Computed values

Formula; Space group; Method; Remark; Result
La8IrZn2; C2/m; r²SCAN; -; "main component V_zz of the EFG tensor at Zn -2.85 ×10²¹ V/m²; EFG asymmetry (Zn) 0.26; Zn quadrupolar coupling magnitude 8.40 MHz; max. NQR freq. (Zn) 2.49 MHz"
ScZrNi4Ga2; P-6m2; r²SCAN; metallic, and in good metals electrons carry most of the heat; "electron thermal conductivity k_e at 300 K (WF law) 27 W/m-K; B/G ratio 2.55; v_l 5.51 km/s; shear-wave speed c_s 2.80 km/s; average sound speed v_avg 3.14 km/s; Debye temperature 384 K; glass limit of κ_lat 1.0 W/m-K"
Na3NdAc2Te6; C2/m; HSE; 4f levels left out; calculated band-gap energy 2.07 eV
Y5Ru2In; I4/mcm; r²SCAN; -; "Y 4d orbital occupancy per atom 1.9; DOS-weighted average of E − E_F over occupied Y 4d states -1.85 eV; Ru 4d orbital occupancy per atom 7.6; DOS-weighted average of E − E_F over occupied Ru 4d states -1.93 eV; In 5s orbital occupancy per atom 1.2; DOS-weighted average of E − E_F over occupied In 5s states -5.79 eV"